Computed values

Compound; Theory; Remark; Result
NiS(11-20)/Li2Te(111) stack; r²SCAN+rVV10 with HSE06 band edges; this method failed a lab check: a barrier's change between two metals on one substrate; "barrier height ΦBn 2.71 eV; barrier height ΦBp 0.208 eV"
Fe(110) on LiTaO3(10−10) (lithium niobate structure); r²SCAN+rVV10 with HSE06 band edges; -; barrier height ΦBn 1.11 eV
Ti2AlN(0001)/4H SiC(10-10) stack; r²SCAN+rVV10 with HSE06 band edges; this method failed a lab check: a barrier's change between two metals on one substrate; "barrier height ΦBn 1.37 eV; barrier height ΦBp 1.77 eV"
interface between ZrSi2 and Cd2SeTe(110); r²SCAN with HSE06 band edges; "this method failed a lab check: a barrier's change between two contacts on one III–V crystal; this method failed a lab check: a barrier's change between two nitrides or other such compounds on Si or Ge"; "barrier height ΦBn -0.0878 eV; barrier height ΦBp 1.18 eV"
interface between NbC and GaP(001); r²SCAN with HSE06 band edges; "this method failed a lab check: a barrier's change between two contacts on one III–V crystal; this method failed a lab check: a barrier's change between two nitrides or other such compounds on Si or Ge"; "barrier height ΦBn 1.05 eV; barrier height ΦBp 1.18 eV"
Pnma HfSi(001) on Fd-3m C(111), fit 4; r²SCAN+rVV10 with HSE06 band edges; this method failed a lab check: a barrier's change between two metals on one substrate; "barrier height ΦBn 4.13 eV; barrier height ΦBp 1.17 eV"
monolayer WS2 supported on As(01-12); r²SCAN+rVV10 with HSE06 band edges; this method failed a lab check: a barrier's change between two contacts, against spectra; "barrier height ΦBn 0.633 eV; barrier height ΦBp 1.43 eV"
hexagonal Co(0001)/ZnO(0001)B stack, lattice match 2; r²SCAN+rVV10 with HSE06 band edges; this method failed a lab check: a barrier's change between two metals on one substrate; "barrier height ΦBn 0.211 eV; barrier height ΦBp 2.31 eV"
MoSi2(101)/B6O(10-11) stack; r²SCAN+rVV10 with HSE06 band edges; this method failed a lab check: a barrier's change between two metals on one substrate; "barrier height ΦBn 1.64 eV; barrier height ΦBp 1.16 eV"
α-W(110)/AlN(11-20) stack; r²SCAN+rVV10 with HSE06 band edges; this method failed a lab check: a barrier's change between two metals on one substrate; "barrier height ΦBn 2.50 eV; barrier height ΦBp 3.14 eV"
Mo2N(101)/hexagonal GaN(11-20) stack; r²SCAN+rVV10 with HSE06 band edges; this method failed a lab check: a barrier's change between two metals on one substrate; "barrier height ΦBn 1.03 eV; barrier height ΦBp 2.17 eV"
monolayer WSe2 supported on Ca2N; r²SCAN+rVV10 with HSE06 band edges; this method failed a lab check: a barrier's change between two contacts, against spectra; "barrier height ΦBn 0.633 eV; barrier height ΦBp 1.12 eV"
GaN channel with an a-AlTaO4 dielectric; r²SCAN with hybrid band edges; "a learned potential made the glass; this method failed a lab check: barrier for electrons"; electron barrier height 1.95 eV
Mo(110)/cubic BN(110) stack; r²SCAN+rVV10 with HSE06 band edges; this method failed a lab check: a barrier's change between two metals on one substrate; "barrier height ΦBn 3.00 eV; barrier height ΦBp 2.80 eV"
YSb(100)/MgO(100) stack; r²SCAN+rVV10 with HSE06 band edges; this method failed a lab check: a barrier's change between two metals on one substrate; "barrier height ΦBn 3.41 eV; barrier height ΦBp 3.29 eV"
interface between RhSi and BeTe(001); r²SCAN with HSE06 band edges; "this method failed a lab check: a barrier's change between two contacts on one III–V crystal; this method failed a lab check: a barrier's change between two nitrides or other such compounds on Si or Ge"; "barrier height ΦBn 2.17 eV; barrier height ΦBp 0.236 eV"